Simulation summary

We ran harmonic transition-state theory on rev-vdW-DF2 on the reaction Ru(EtCp)(dmpd)* → Ru(CH3C(CH)CHC(CH2)CH3)(EtCp)* + H* on Ru(0001) precovered with 5.0 H per nm² (1.59 nm² cell, dmpd: 2,4-dimethylpentadienyl) (remark: this method missed its lab check on clean surfaces' barriers; the search may have missed a lower arrangement of the layer; may be too fast, as any rise to the separated fragments isn't counted) and found that its log10 k$_{fwd}$ (s⁻¹) at 200 °C is 10.4, its log10 k$_{fwd}$ (s⁻¹) at 300 °C is 10.9 and its log10 k$_{fwd}$ (s⁻¹) at 400 °C is 11.2.

When the dissociation of adsorbed COOH into adsorbed COH and O on Mo(111) is calculated with harmonic transition-state theory on rev-vdW-DF2 (remark: this method missed its lab check on barriers), the log10 k$_{fwd}$ (s⁻¹) at 200 °C is 3.9, the log10 k$_{fwd}$ (s⁻¹) at 300 °C is 5.5, the log10 k$_{fwd}$ (s⁻¹) at 400 °C is 6.6 and the lg(k$_{rev}$/s⁻¹) at 300 °C, site-normalised, unit coverages is -1.0.